## C11H11ClN2O (#4)
r²SCAN+rVV10 results
N 2p orbital occupancy per atom: 3.8
nitrogen 2p band centre (filled states only, valence band top at zero): -5.63 eV
Cl 3p orbital occupancy per atom: 5.1
chlorine 3p band centre (filled states only, valence band top at zero): -3.80 eV

## GdNiAl (#189)
r2SCAN results
first-neighbor distance r(Ni–Al): 2.56 angstrom
first-neighbor distance r(Gd–Ni): 2.88 angstrom